According to r2SCAN + T-matrix and Boltzmann transport, Cu on C's site in 3C-SiC in F-43m (neutral, 3 unpaired electrons, 1e20 defects/cm³, 300 K, relaxation-time approximation) (remark: this method missed its lab check; leaves out scattering by the defect's spin or reorientation; may not be converged in the phonon mesh) has a 50% accumulation frequency of the lattice thermal conductivity of 2.0 THz and a MFP below which phonons contribute 50% of the lattice thermal conductivity of 2500 nm.